Na₄BeN₆H₁₂ (Fdd2, orthorhombic) / r2SCAN shifted to the HSE06 gap / long-wavelength index of refraction: 1.58 / high-frequency dielectric constant: 2.48 / index of refraction n for 589 nm light: 1.60 / birefringence in the long-wavelength limit: 0.007 / birefringence value (Δn) at λ = 589 nm: 0.010 / Abbe number: 31
SrAuF6 (P-1) / r2SCAN shifted to the HSE06 gap / long-wavelength index of refraction: 1.86 / high-frequency dielectric constant: 3.46 / index of refraction n for 589 nm light: 2.02 / birefringence in the long-wavelength limit: 0.295 / birefringence value (Δn) at λ = 589 nm: 0.584 / energy at which direct absorption first reaches 1 per micrometre: 2.61 eV
Cd₃PCl₃ (Pnma, orthorhombic) / r2SCAN+rVV10 shifted to the HSE06 gap / long-wavelength index of refraction: 2.13 / high-frequency dielectric constant: 4.52 / index of refraction n for 589 nm light: 2.23 / birefringence in the long-wavelength limit: 0.059 / birefringence value (Δn) at λ = 589 nm: 0.064 / Abbe number: 15
NbRbOCl₄ (C2, monoclinic) / r2SCAN+rVV10 shifted to the HSE06 gap / long-wavelength index of refraction: 1.93 / high-frequency dielectric constant: 3.73 / index of refraction n for 589 nm light: 2.00 / birefringence in the long-wavelength limit: 0.105 / birefringence value (Δn) at λ = 589 nm: 0.143 / Abbe number: 17
C₁₀H₈MnN₁₄ (P1̄, triclinic) / r2SCAN+rVV10 shifted to the HSE06 gap / long-wavelength index of refraction: 1.87 / high-frequency dielectric constant: 3.51 / index of refraction n for 589 nm light: 1.94 / birefringence in the long-wavelength limit: 0.484 / birefringence value (Δn) at λ = 589 nm: 0.537 / Abbe number: 18
AlPtTa (F4̄3m, cubic) / r2SCAN shifted to the HSE06 gap / long-wavelength index of refraction: 4.23 / high-frequency dielectric constant: 17.9 / index of refraction n for 589 nm light: 5.20 / energy at which direct absorption first reaches 1 per micrometre: 1.21 eV / computed offset of the absorption onset above the band gap: 0.00 eV / energy at which direct absorption first reaches 10 per micrometre: 1.66 eV
Cs₂TeAt₆ (Fm3̄m, cubic) / r2SCAN shifted to the HSE06 gap with spin–orbit coupling / long-wavelength index of refraction: 3.24 / high-frequency dielectric constant: 10.5 / index of refraction n for 589 nm light: 3.14 / energy at which direct absorption first reaches 1 per micrometre: 0.95 eV / computed offset of the absorption onset above the band gap: 0.29 eV / energy at which direct absorption first reaches 10 per micrometre: 1.17 eV
chalcopyrite silver aluminum disulfide (I4̄2d, tetragonal) / r2SCAN shifted to the HSE06 gap / long-wavelength index of refraction: 2.27 / high-frequency dielectric constant: 5.13 / index of refraction n for 589 nm light: 2.36 / birefringence in the long-wavelength limit: 0.058 / birefringence value (Δn) at λ = 589 nm: 0.064 / Abbe number: 19 [experiment: refractive index = 2.3 (chalcopyrite)]